At the GGA-PBEsol level, TiIrCoSi(110) (No. 216) (4.2 Å film) (remark: not the ground state) shows a density of electronic states g(E) within roughly 0.2 eV on either side of the Fermi level of 0.860 states/eV per atom and a maximum local spin moment of 0.000 μ_B.
According to optPBE-vdW, a molybdenum dopant on a tantalum site (site 1 of 2) in TiTa₂NbC₄ (No. 99) (1 in 8) (remark: doubtful) has a ΔE_sub of 1.40 eV.
At the vdW-DF2 level, La₄CuPdSn₈ (No. 8) shows a density of electronic states g(E) within roughly 0.4 eV on either side of the Fermi level of 0.406 states/eV per atom.
At the HSE06 hybrid DFT level, the (001) surface of CdGa2SnO6 (C2/c) (5.5 Å film) shows an EA of 4.07 eV.
At the r2SCAN meta-GGA level, a neutral Al vacancy in Zr3CoPtNiAl3 (P3) (27-atom cell) shows an average outward displacement of the defect's nearest neighbors of -0.031 Å and a largest displacement of a host atom of 0.244 Å.
At the r2SCAN meta-GGA level, Pb substituting for Ga (site 4 of 7) in Ga7N3P4 (Cm) (1 in 21) shows a ΔE_sub of 3.25 eV.
According to GGA-PBEsol, Sc2Co2GeSi (P4mm) has an elastic stiffness constant C33 of 189.3 GPa, an elastic stiffness constant C44 of 58.04 GPa, an isotropic Poisson ratio (VRH) of 0.266, a polycrystalline longitudinal sound velocity of 6.235 km/s, a polycrystalline shear wave velocity of 3.523 km/s and a Debye temperature from elastic wave velocities of 472.3 K.
According to r²SCAN+D3(BJ)-ATM, VW(100) (No. 65) (10.7 Å film) has a work function of 3.66 eV.
At the HSE06 hybrid DFT level, a neutral zinc-on-aluminum antisite defect (site 3 of 3) in Ba₂Ag₃ZnAl₄ (No. 115) (30-atom cell) shows a density of electronic states g(E) within roughly 0.4 eV on either side of the Fermi level of 0.443 states/eV per atom.
At the r2SCAN meta-GGA level, a neutral Co vacancy (site 2 of 3) in Fe5Co3B8 (Pm) (32-atom cell) shows an average outward displacement of the defect's nearest neighbors of -0.031 Å and a largest displacement of a host atom of 0.072 Å.
According to GGA-PBEsol, Ag₅Al(101̄0) (No. 189) (12.8 Å film) has a work function of 4.36 eV.
At the HSE06 hybrid DFT level, a neutral vacant ruthenium site (next to 2 Mo, 5 Ru, 2 Ta and 4 W) in Ta₂W₂MoRu₅ (No. 10) (30-atom cell, from the pure elements) (remark: doubtful: it includes the strain energy of another functional's geometry) shows an E_form of 2.86 eV.